First-principles data

formula & space group & system & theory & result \\
\hline
TeSO5 & P-1 & - & a photodiode's simulation (drift-diffusion, with HSE06's gap and AMSET on r2SCAN's bands) & photodiode bandwidth 0.09 GHz; bandwidth-efficiency product 0.09 GHz; saturation current density 15.8 A/cm²; quantum efficiency at 248 nm 100 % \\
Sm₂MnTiO₆ & P2₁/c, No. 14 & - & r2SCAN+U with the gap of HSE06, with independent particles & film's extinction coefficient k at 365 nm 0.20; film's refractive index n at 365 nm 2.55 \\
SrSi₂O₅ & C2/c, No. 15 & - & r2SCAN meta-GGA & electrons' distance to the next band at their edge 1.28 eV; holes' least distance to the next band, among the states near their edge 0.00 eV; hole mass in the lightest direction 3.47 mₑ; hole mass in the heaviest direction 7.81 mₑ; distance from the holes' edge to the other spin's 0.00 eV; holes' distance to the next band at their edge 0.15 eV \\
(1 1 0) CuMg₂InSe₄ surface & I4̄2m, No. 121 & - & r2SCAN meta-GGA & surface energy 0.47 J/m2 \\
CsKAg₂Te₂ & P3̄m1, No. 164 & - & r2SCAN+rVV10 & bulk modulus 28 GPa \\
SrHf4S8 & C2/m & - & r2SCAN+rVV10 & density 5.44 g/cm³; energy above competing phases 24 meV/atom; cohesive energy 6.01 eV/atom; states at Fermi level 0.33 per eV per atom \\
Ba₂ZnSb₂ & Ibam, No. 72 & - & phonons at Γ and the response to a field (r2SCAN) & static permittivity, as AMSET was given it 19.2; polar phonon's effective energy 17 meV \\
Cu₂ZnSiTe₃S & Cm, No. 8 & - & r2SCAN meta-GGA & lattice thermal conductivity along a at 300 K by the Boltzmann equation in r2SCAN 6.00 W/(m K); lattice thermal conductivity along b at 300 K by the Boltzmann equation in r2SCAN 6.44 W/(m K); lattice thermal conductivity along c at 300 K by the Boltzmann equation in r2SCAN 5.80 W/(m K); free path beyond which half of the heat is carried at 300 K by the Boltzmann equation in r2SCAN 112.0 nm; mean lattice thermal conductivity with one isotope of each element at 300 K by the Boltzmann equation in r2SCAN 6.10 W/(m K); share of the heat-carrying phonons' scattering that is by four-phonon collisions at 300 K by the Boltzmann equation in r2SCAN 12.2 % \\
Al₂SiTe & I4̄2d, No. 122 & - & r2SCAN meta-GGA & lattice thermal conductivity along a at 300 K by the Boltzmann equation in r2SCAN 16.20 W/(m K); lattice thermal conductivity along b at 300 K by the Boltzmann equation in r2SCAN 16.20 W/(m K); lattice thermal conductivity along c at 300 K by the Boltzmann equation in r2SCAN 14.81 W/(m K); free path beyond which half of the heat is carried at 300 K by the Boltzmann equation in r2SCAN 184.9 nm; mean lattice thermal conductivity with one isotope of each element at 300 K by the Boltzmann equation in r2SCAN 16.55 W/(m K); share of the heat-carrying phonons' scattering that is by four-phonon collisions in r2SCAN at 300 K 7.7 % \\
(1 1 0) CaGeN surface & P4/nmm, No. 129 & - & r2SCAN meta-GGA & surface energy 0.54 J/m2 \\
Ba2Ir3O8 & C2/m & gap: own, wavelength: 248, period: 100, width: 30, height: 150 & Meep, on r2SCAN & wire-grid extinction ratio at 248 nm 12.3 dB; wire-grid transmittance at 248 nm 65 % \\
(2 1 1) Ga₃BO₆ surface & Pnma, No. 62 & - & r2SCAN meta-GGA & surface energy 1.33 J/m2 \\